Computed values

Formula; Space group; System; Theory; Remark; Result
PtNiGeSi; Pmc2_1, No. 26; (110)-oriented surface, film 9.1 angstroms in thickness; MACE-MPA-0 (machine-learned potential); -; surface energy 1.0 J/m²
Th2Ni17; P63/mmc; neutral Ni-on-Th antisite (18-fold site), 38-atom cell; DFT-r2SCAN; -; "mean outward shift of the defect site's first shell of neighbours -0.035 Å; largest shift of a host atom 0.080 Å"
Li3In; I4/mmm; (100) surface, 6.3 Å film; DFT-r2SCAN; -; density of states within about 0.2 eV of the Fermi level 0.423 states/eV per atom
niobium mononitride; I4_1md, No. 109; (110)-oriented surface, film 5.1 angstroms in thickness; DFT-PBE; -; surface energy 2.7 J/m²
ordered Sc0.25In0.25Ga0.25Al0.25N; P2/m, No. 10; neutral scandium on the indium site, 32-atom host supercell, chemical potentials taken from the elemental phases; PET-OMat-S (machine-learned potential); -; formation energy -4.6 eV
Sn2SiGe3; P3m1, No. 156; -; PET-MAD-S 1.6 (machine-learned potential); -; "elastic constant C44 27.65 GPa; Poisson's ratio (Hill average) 0.271; Vickers hardness (empirical estimate) 4.561 GPa; longitudinal speed of sound in a polycrystal 4.361 km/s; transverse speed of sound in a polycrystal 2.446 km/s; elastic Debye temperature 271.8 K"
In2GaSbAs2; P3m1, No. 156; (11-20)-oriented surface, film 8.8 angstroms in thickness; PBE+D3(BJ); doubtful: it includes the strain energy of another functional's geometry; surface energy 0.6 J/m²
MgGdGa; P-62m, No. 189; -; DFT-PBEsol; -; "lattice constant a 7.249 Å; lattice constant c 4.419 Å"